Simulation summary

- Au (gold) (space group Fm-3m), iridium diffusion by exchange with a vacancy, on Au's site, paired with a vacancy of Au: r²SCAN (remark: not checked against measurements) migration barrier (in all three dimensions) 1.51 eV, top of the highest hop in which the guest moves (above the lowest guest-vacancy pair) 1.51 eV, solute-vacancy binding energy (positive if they attract) 0.04 eV
- HfC (hafnium(IV) carbide) (space group Fm-3m), Sb_{i} migration: r²SCAN (remark: not checked against measurements) migration barrier (in all three dimensions) 4.60 eV, solution energy at the highest saddle (against bulk Sb) 14.31 eV, energy of the true interstitial above the lowest form, where it takes a host atom's site 3.00 eV, migration barrier as a true interstitial, never resting on a host atom's site 1.60 eV
- Al1 Ir1 (space group Pm-3m), rhodium diffusion by exchange with a vacancy, on Al's site, paired with a vacancy of Al: optB86b-vdW on r2SCAN geometries (remark: not checked against measurements; an upper bound; activation energies built on it missed their lab check) migration barrier (in all three dimensions) 2.05 eV, top of the highest hop in which the guest moves (above the lowest guest-vacancy pair) 1.51 eV
- diffusion of the Al self-interstitial along the coincidence interface of NiAl(110) with N-terminated wurtzite AlN(000-1), matched at 8:11 surface cells, rotated by 12.4°, AlN strained by 3.7% and -2.7%: r²SCAN (remark: this method missed its lab check; an idealized interface; the defect's lowest form includes an antisite, and might come apart; a path might leave an antisite behind; may depend on the cell's width) migration barrier (along [001]) 2.76 eV, migration barrier in the easiest direction minus the bulk's 1.55 eV, migration barrier in the easiest direction minus the bulk's, plus the segregation energy -3.73 eV
- V2N (space group P-31m), Mn migration by the vacancy mechanism, on V's site, paired with a vacancy of V: r²SCAN (remark: not checked against measurements; activation energies built on it missed their lab check) migration barrier (within the (001) plane) 2.54 eV, upper bound on the migration barrier (in all three dimensions) 2.63 eV, top of the highest hop in which the guest moves (above the lowest guest-vacancy pair) 1.66 eV
- HfN (hafnium(III) nitride) (space group Fm-3m), potassium diffusion by exchange with a vacancy, on Hf's site, paired with a vacancy of Hf: optB86b-vdW on r2SCAN geometries (remark: not checked against measurements; activation energies built on it missed their lab check) migration barrier (in all three dimensions) 4.46 eV, top of the highest hop in which the guest moves (above the lowest guest-vacancy pair) 2.86 eV
- Cu_i migration along the (11-22) twin boundary of WC-structure TaN: r²SCAN (remark: not checked against measurements) migration barrier (along [1-100]) 2.82 eV, migration barrier (along [11-2-3]) 0.51 eV
- RuSi (space group Pm-3m), Os migration by the vacancy mechanism, starting from Os on Si's site and a vacancy of Si, whose lowest pair has Os moved to Ru's site: r²SCAN (remark: not checked against measurements; activation energies built on it missed their lab check) migration barrier (in all three dimensions) 2.13 eV, top of the highest hop in which the guest moves (above the lowest guest-vacancy pair) 2.13 eV
- BN (space group F-43m), Fe migration by the vacancy mechanism, path: the lowest for long-range travel, on B's site, paired with a vacancy of B, charge -3: PBEsol (remark: not checked against measurements) migration barrier 4.46 eV, migration volume (positive if pressure raises the barrier) 1.6 Å³, slope of the migration barrier with tensile biaxial strain in the (001) plane (minimum over orientations) -181 meV/%, slope of the migration barrier with tensile biaxial strain in the (001) plane (maximum over orientations) 144 meV/%, slope of the migration barrier with tensile strain under uniaxial stress along [110] (minimum over orientations) -186 meV/%, slope of the migration barrier with tensile strain under uniaxial stress along [110] (maximum over orientations) 94 meV/%
- Os (osmium) (space group P6_3/mmc), titanium diffusion by exchange with a vacancy, on Os's site, paired with a vacancy of Os: PBEsol on r2SCAN geometries (remark: not checked against measurements) migration barrier (within the (001) plane) 3.23 eV, upper bound on the migration barrier (in all three dimensions) 3.33 eV, top of the highest hop in which the guest moves (above the lowest guest-vacancy pair) 1.55 eV, solute-vacancy binding energy (positive if they attract) 0.08 eV
- diffusion of the O self-interstitial along the Σ13 (510)[001] symmetric tilt grain boundary in rock-salt MgO, charge 0: DD-PBE0 (remark: the same calculation in r2SCAN missed its lab check; not relaxed in its magnetic state; a lower path may exist) migration barrier (along [001]) 1.86 eV, migration barrier in the easiest direction minus the bulk's 0.15 eV, migration barrier in the easiest direction minus the bulk's, plus the segregation energy -2.03 eV
- diffusion of the pair of substitutional B and a vacancy on Si sites in bulk fluorite CoSi2: PBEsol (remark: not checked against measurements) migration barrier 1.50 eV